Computed values

Within PBE, CaNi5 in P6/mmm is found to have a calculated density of 6.664 g cm⁻³, a mean NN distance of 2.501 Å, a unit-cell parameter a of 4.935 Å, a c lattice constant of 3.941 Å and a Ni-site bond distance averaged over the first neighbor shell of 2.443 Å. Experiment gives CaNi5 (P6/mmm) a density of 6.5 g/cm³ and a = 4.96, c = 3.95 Å (Zn5Ca type).

Within rev-vdW-DF2, tetragonal SbNiO₃ in P4mm is found to have a calculated density of 6.742 g cm⁻³, a mean NN distance of 1.970 Å, a unit-cell parameter a of 3.698 Å, a c lattice constant of 4.115 Å and a mean bond length between the Ni site and its 5 nearest neighbours of 1.893 Å.

zinc-blende SiGe in F-43m was studied in PBE, where its calculated density equals 3.784 g cm⁻³, its mean NN distance equals 2.430 Å, its unit-cell parameter a equals 5.613 Å and its minimum distance from Si to any other atom equals 2.430 Å.

orthorhombic Cu₃GeTe in Pmmm was studied in PBE, where its calculated density equals 6.604 g cm⁻³, its mean NN distance equals 2.465 Å, its unit-cell parameter a equals 4.196 Å, its b-axis length equals 4.775 Å, its c lattice constant equals 4.905 Å and its mean bond length between the Ge site and its 6 nearest neighbours equals 2.418 Å.